| compound | space group | case | theory | remark | substitution energy E<sub>sub</sub> [eV] |
|---|---|---|---|---|---|
| Cd2ZnS2Se | R3 | I substituting for Se (next to 4 Cd), 1 in 4 | AM05 | doubtful: it includes the strain energy of another functional's geometry | 1.4 |
| blue gold (In<sub>2</sub>Au) | - | Ge on the Au site, 1 out of 8 | PBEsol | doubtful | 1.1 |
| SrCaPb2Te4 | P2/m | Sn substituting for Pb (site 1 of 2), 1 in 8 | r2SCAN+rVV10 | - | 0.6 |
| Ga2Te5 | I4/m | Cl substituting for Ga, 1 in 8 | PBEsol | - | 1.8 |
| Pd<sub>2</sub>Ge | P31m | In on the Pd site (11-fold site), 1 out of 18 | r2SCAN | - | 1.0 |
| Ga2AlAs3 | Cc | Te substituting for As (site 3 of 3), 1 in 24 | PBEsol | doubtful | 0.9 |
| SiGe | Cmc21 | As substituting for Ge (next to 3 Ge and 1 Si), 1 in 18 | PET-MAD-S 1.6 (machine-learned potential) | - | 0.0 |
| Mg3Cd2Zn3S8 | Pm | In substituting for Mg (site 3 of 3), 1 in 6 | PBEsol | - | 2.8 |
| Pt2In3 | P-3m1 | Pd substituting for In (6-fold site), 1 in 18 | r2SCAN | doubtful: it includes the strain energy of another functional's geometry | 0.6 |
| SbTaO<sub>4</sub> | Pnna | Mo on the Ta site, 1 out of 8 | r2SCAN | - | 3.9 |
| reidite (zirconium orthosilicate) | - | C on the O site, 1 out of 16 | AM05 | doubtful: it includes the strain energy of another functional's geometry | 8.7 |
| RuSc<sub>6</sub>Te<sub>2</sub> | P31m | Hf on the Sc site (11-fold site), 1 out of 18 | r2SCAN | - | 0.8 |
| VTi<sub>3</sub>Zr<sub>2</sub>C<sub>6</sub> | P4/mmm | Ta on the Zr site, 1 out of 8 | PET-OMat-S (machine-learned potential) | - | -0.5 |
| Bi<sub>2</sub>Pd<sub>2</sub>Sr | P-1 | Ge on the Bi site (5-fold site), 1 out of 12 | PBEsol | - | -0.3 |
| ordered Cs<sub>0.5</sub>Rb<sub>0.5</sub>Cd<sub>0.5</sub>Hg<sub>0.5</sub>Sb | P3m1 | In on the Hg site, 1 out of 4 | r2SCAN+D3(BJ)-ATM | doubtful: it includes the strain energy of another functional's geometry | 0.4 |
| Co<sub>2</sub>NiGe<sub>2</sub> | Pmma | In on the Ge site (9-fold site), 1 out of 12 | r2SCAN | - | 0.8 |
| W<sub>2</sub>Ti | Fd-3m | Zr on the Ti site, 1 out of 8 | SCAN | doubtful: it includes the strain energy of another functional's geometry | -0.4 |
| ZnInPS | R3m | Cd substituting for Zn, 1 in 7 | LDA | doubtful: it includes the strain energy of another functional's geometry | 0.1 |
| ordered PbS<sub>0.75</sub>Se<sub>0.25</sub> | Cmmm | As on the S site (site 3 of 3), 1 out of 12 | PET-OMAD-S (machine-learned potential) | - | 1.4 |
| ScPd4As2 | P42/mnm | Si substituting for As, 1 in 8 | r2SCAN-L | doubtful: it includes the strain energy of another functional's geometry | -0.5 |
| ordered Nb<sub>2</sub>CSi<sub>0.5</sub>Ge<sub>0.5</sub> | P-6m2 | O on the C site, 1 out of 8 | MACE-MPA-0 (machine-learned potential) | - | -0.9 |
| Pt3Al | P4/mbm | Mg substituting for Al, 1 in 8 | PET-MAD-S 1.6 (machine-learned potential) | - | 0.7 |
| ordered Mg<sub>0.5</sub>Zn<sub>0.5</sub>S<sub>0.25</sub>Te<sub>0.75</sub> | Pm | As on the S site, 1 out of 4 | r2SCAN | - | 2.6 |
| Zr2TiSnS8 | P2/m | As substituting for S (site 2 of 4), 1 in 16 | rVV10 | - | 2.7 |
| Sn<sub>2</sub>Ge<sub>4</sub>Te<sub>7</sub> | R-3m | In on the Ge site (site 2 of 2), 1 out of 16 | BEEF-vdW | doubtful: it includes the strain energy of another functional's geometry | -0.4 |
| Mg4Ta3MnN8 | R-3m | P substituting for N (next to 3 Mg and 3 Ta), 1 in 16 | r2SCAN+rVV10 | doubtful: the cell isn't fully relaxed | 4.1 |
| ilmenite-type magnesium metagermanate | R-3 | Co on the Mg site, 1 out of 8 | r2SCAN | - | 3.9 |
| Ni<sub>3</sub>Ta | P6<sub>3</sub>/mmc | Nb on the Ta site, 1 out of 6 | PET-OMat-S (machine-learned potential) | - | 0.3 |
| Zn<sub>7</sub>S<sub>3</sub>Se<sub>4</sub> | R3m | P on the Se site (site 2 of 4), 1 out of 12 | r2SCAN+rVV10 | - | 2.0 |
| Sn<sub>4</sub>Zn<sub>3</sub>CaSr<sub>2</sub> | C222 | Ba on the Sr site, 1 out of 6 | optPBE-vdW | doubtful: it includes the strain energy of another functional's geometry | -0.3 |
| Hf2ZrNi | P4/mmm | Pd substituting for Ni, 1 in 8 | HSE06 | - | -0.8 |
| Sr3NBi | Pm-3m | Ge substituting for N, 1 in 7 | WC | doubtful: it includes the strain energy of another functional's geometry | 3.4 |